DFT results

| Formula | Symmetry | Functional | Remark | Result |
|---|---|---|---|---|
| NiSe$_{6}$Br$_{2}$ | No. 2 | rVV10 | without LO-TO splitting | highest-frequency Γ mode without LO–TO splitting 290 1/cm |
| BaSrO$_{2}$ | No. 123 | r2SCAN | - | highest Gamma-point phonon wavenumber of the calculated cell 378.7 1/cm |